Crystal & Space group & Case & Method & Result \\
\hline
(001)-oriented IrTh$_{3}$H$_{4}$O$_{4}$ surface & #127 & - & r2SCAN+rVV10 & surface energy per unit area 0.52 J/m^2 \\
B$_{3}$O$_{3}$N & #8 & - & derived from diffusion Monte Carlo on cohesion (with LDA's fixed nodes) and from the RPA on formation and cohesion (on r2SCAN's orbitals) & amount by which the random phase approximation underestimates the cohesive energy 0.40 eV atom⁻¹ \\
CaV4CoInSi & Cmcm & - & r²SCAN & cell volume per atom 17.1 Å³ per atom \\
RuAl$_{2}$O$_{6}$ & #162 & - & r²SCAN & calculated bandgap energy 0.00 eV \\
Co3RhIn4 & Im-3m & - & r²SCAN & enthalpy of formation -0.01 eV atom⁻¹ \\
Mo5O14 & P2/m & - & r2SCAN+U & mass per unit volume 4.10 g/cm^3; energy relative to the most stable decomposition products 20 meV atom⁻¹ \\
Sc$_{3}$TmO$_{6}$ & #62 & - & r²SCAN & cell volume per atom 11.9 Å³ per atom \\
Al$_{2}$Mn & #12 & - & the learned potential PET-OMATPES, at its own relaxed structure and not DFT's & volume after relaxation with a machine learning potential 14.14 Å³ per atom; MLIP formation energy (MLIP-relaxed structures) -0.290 eV atom⁻¹; ΔE$_{MLIP}$ vs. competing phases (all phases MLIP-relaxed) 1 meV atom⁻¹ \\
Ni$_{2}$NbAs$_{3}$ & #62 & - & r2SCAN+rVV10 & enthalpy of formation -0.45 eV atom⁻¹ \\
Au$_{2}$CaSrAs$_{2}$ & #58 & - & r2SCAN+rVV10 & cell volume per atom 23.2 Å³ per atom \\
B$_{13}$As$_{3}$ & #1 & - & a learned potential, on a structure that the potential relaxed and DFT didn't & volume after relaxation with a machine-learning interatomic potential instead of DFT 9.80 Å³ per atom; E$_{f}$ (MLIP energy and geometry, not DFT-relaxed) -0.105 eV atom⁻¹; machine-learned force field energy above the hull of competing phases (MLFF-optimised geometry, not optimised by DFT) 96 meV atom⁻¹ \\
(110)-oriented GaIn$_{2}$MnTi$_{4}$ surface & #47 & - & r²SCAN & surface energy per unit area 1.46 J/m^2 \\
PtCuSe$_{2}$ & #131 & - & r2SCAN+rVV10 & magnetic moment per atom 0.00 μB per atom \\
IrMn & #123 & - & GGA-PBEsol & bulk modulus B 271 GPa \\
CrVF7 & C2221 & - & r2SCAN+U+rVV10 & cell volume per atom 11.4 Å³ per atom \\
Sc3Fe2Ge3 & Cmcm & double counting: fixed, bands: r2scan, kelvin: 600 & r2SCAN+DMFT at 600 K with a fixed double counting, paramagnetic & paramagnetic DMFT band gap 0.0 eV; DMFT mass enhancement 1/Z 1.49; γ per formula unit (DMFT) 16.5 mJ/(mol K²); largest PM-state long-lived site magnetic moment along one axis calculated with DMFT 0.54 μB; largest equal-time local moment along one axis in DMFT 1.88 μB \\